First-principles data

amorphous InGaZnO4 quenched at 3 K/ps, Zn atom (bonded to 5 O; 2.61 Å from the defect) at interstitial H (charge -1; as a hydroxyl; nearest metals Zn at 2.5 Å, Zn at 2.6 Å, Ga at 2.7 Å, Zn at 2.8 Å and Ga at 3.2 Å) by r2SCAN meta-GGA (remark: not checked against measurements; a learned potential made the glass; metals trap two of the electrons, and in HSE06 such forms are almost never as stable as charge +1; includes a lasting rearrangement of the glass; without the cell's charged background, about 0.2 eV higher per unit of positive charge; with the core hole its sign may differ) => initial-state Zn 1s binding-energy shift (relative to its element's mean in the defect-free film) -0.21 eV, initial-state Zn 1s binding-energy shift (relative to the same atom without the defect) -0.30 eV